First-principles data

PBE0-D3(BJ) gives gaseous PdCl2(tmeda) (tmeda: tetramethylethylenediamine) a central-atom-to-ligand Pd-Cl distance of 2.268 Å, a central-atom-to-ligand Pd-N distance of 2.107 Å, a q_IAO of the central Pd of 0.60 e and a net Bader charge on the Pd center of 0.67 e.